DFT results

Calculations on an In atom (bonded to 6 O; 2.70 Å from the defect) at interstitial H (charge +1; as a hydroxyl; nearest metals In at 2.5 Å, Zn at 2.5 Å, Zn at 2.7 Å, Zn at 2.7 Å and In at 2.7 Å) in InGaZnO4 (amorphous, quench rate = 270 K/ps) with HSE06 on r2SCAN geometries (remark: such values missed their lab check, which had only other elements; a learned potential made the glass) yield a ¹¹⁵In nuclear quadrupole coupling constant (C_Q) of -209 MHz.